{"formula": "Cd-Ga-Sn compound Cd₂Ga₂Sn₃", "sg": "P1", "xc": "PET-OMAD-S (machine-learned potential)", "remark": "doubtful", "energy relative to the P-1 order with 50% unlike pairs [meV/atom]": -4.352}